DFT results

DFT-HSE06 predicts that the (0 1 0) surface plane of FeCoSi (space group No. 62) (7.4 Å thick film) (remark: doubtful) has a workfunction of 4.46 eV.

HSE03 gives the W_Ta defect in Heusler TaCo2Al (1 out of 8) an electronic DOS in a window of about ±0.4 eV centered on the Fermi energy of 0.175 states/eV per atom, a spin polarization near the Fermi level of 56.35 %, a total magnetic moment per cell of 17 μ_B and a maximum spin magnetic moment on a single atom of 1.421 μ_B.

DFT-PBEsol predicts that ordered Cd0.5Hg0.5S (space group No. 26) has a volume of 25.0 Å^3/atom.

DFT-PBEsol gives a neutral N vacancy (site 4 of 4) in ScIn6GaN8 (space group C2/m) (32-atom cell, from the pure elements) (remark: doubtful) a formation energy E_f of 1.35 eV.